Calculated properties

According to r²SCAN, RbIn3Cr2O8(OH)6 in R-3m, No. 166 has a hole polaron mass of 4.2 m_e.
According to r²SCAN with HSE06 band edges, Sn on Bi's site in Bi14Mo5O36 in C2 (site 4c at 0.24 0.0 0.81, in the growth that favours it most) has a formation energy with Fermi level at valence band top (charge +1) of -0.72 eV.
At the r²SCAN with spin–orbit coupling level, CrPd6Te2 in I4mm, No. 107 shows a magnetic anisotropy constant of 1.44 MJ/m³ and a magnetic anisotropy energy of 1.5 meV per magnetic atom.
At the r²SCAN+rVV10 level, Bi2Te2Se/PtO2 bilayer shows an interface dipole of -0.308 eV.
According to r²SCAN, La4Ag in I4/m, No. 87 has a field gradient's asymmetry (La) of 0.20, a field gradient Vzz (Ag) of 2.06 ×10²¹ V/m² and a field gradient's asymmetry (Ag) of 0.00.
According to r²SCAN with HSE06 band edges, a K-on-Na antisite (K_Na) in KNaLaNbO5 in P4/nmm, No. 129 (in the growth limit that most favours this defect) (remark: further charges may be stable) has a formation energy with Fermi level in mid gap of 0.46 eV.
According to r²SCAN with spin–orbit coupling, LiMnCrF6 in P-31c, No. 163 has an orbital moments (spins along c, Mn) of 0.002 μB and an orbital moments (spins along [1 −1 0], Mn) of 0.002 μB.
According to r²SCAN with spin–orbit coupling, Ti5FeRu4 in P4/mmm, No. 123 has an orbital moments (spins along c, Fe) of 0.023 μB and an orbital moments (spins along a, Fe) of 0.023 μB.
At the r²SCAN+rVV10 shifted to the HSE06 gap level, C38H24Co2N6O10 in P-1, No. 2 shows an onset of direct absorption at 10 per μm of 4.38 eV.
At the r²SCAN level, LaYRhPt in Amm2 shows a field gradient Vzz (Pt) of 22.4 ×10²¹ V/m² and a field gradient's asymmetry (Pt) of 0.55.
According to r²SCAN, La3GeP in Pmmn, No. 59 has a Curie Weiss temperature of 146 K.
At the r²SCAN with HSE06 band edges level, a substitutional S impurity at the Cl site (S_Cl) in Ca(OH)Cl in P63mc, No. 186 (in the growth limit that most favours this defect) (remark: further charges may be stable) shows a formation energy with Fermi level at valence band top (charge +2) of -1.14 eV and a formation energy with Fermi level at valence band top (charge +1) of 0.01 eV.